First-principles data

| Compound | Symmetry | Theory | Bulk resistivity times mean free path along the axis where the product is largest [×10⁻¹⁶ Ω m²] |
|---|---|---|---|
| La2ZnIn | P4/mmm | r²SCAN | 22.7 |